{"compound": "BPt2 (10-10)", "space_group": "P63/mmc", "system": "d_slab = 10.2 Å", "method": "GGA-PBE", "density of states N(E) averaged over approximately EF ± 0.2 eV [states/eV per atom]": 0.456}
{"compound": "ordered Sn0.5Si0.5O2", "space_group": "Immm", "method": "GGA-PBE", "average volume per atom [Å³ per atom]": 10.3}
{"compound": "ordered Cs1.5K0.5Se3", "space_group": "Cm", "method": "PET-MAD-S 1.6 (machine-learned potential)", "average volume per atom [Å³ per atom]": 37.4}
{"compound": "Mo", "system": "substitutional W impurity, W doping level: 12.5%", "method": "r²SCAN", "density of states N(E) averaged over approximately EF ± 0.4 eV [states/eV per atom]": 0.536}
{"compound": "Al3As2Sb", "space_group": "P3m1", "system": "neutral Al vacancy (site 3 of 6), 48-atom cell", "method": "GGA-PBEsol", "remark": "doubtful", "total magnetization of the cell [μ_B]": 0.281, "maximum local spin moment [μ_B]": 0.013}
{"compound": "AlIn2Sb3 (11-20)", "space_group": "P3m1", "system": "d_slab = 9.0 Å", "method": "DFT-LDA", "electron affinity [eV]": 4.17}
{"compound": "Ge4MnNb", "system": "(100)-oriented film, ~8 Å thick ({001} of the parent tetragonal lattice)", "method": "GGA-PBE", "density of states N(E) averaged over approximately EF ± 0.2 eV [states/eV per atom]": 0.675, "spin polarization near the Fermi level [%]": 0.95, "maximum local spin moment [μ_B]": 2.261}
{"compound": "ordered ZnTe0.75Se0.25", "space_group": "Amm2", "method": "Stillinger-Weber (force field)", "bulk modulus K [GPa]": 65}
{"compound": "Hf3S5Se", "system": "sheet", "method": "GGA-PBE", "ionization potential (IP) [eV]": 6.24}
{"compound": "SnGeS2", "space_group": "Pmc21", "method": "rev-vdW-DF2", "me* [m_e]": 0.33}
{"compound": "Pt (110)", "system": "d_slab = 4.2 Å", "method": "DFT-LDA", "density of states N(E) averaged over approximately EF ± 0.2 eV [states/eV per atom]": 2.719}
{"compound": "B2 AuMg", "space_group": "Pm-3m", "system": "(110) surface, 4.6 Å film", "method": "LDA (VWN)", "calculated bandgap [eV]": 0.00}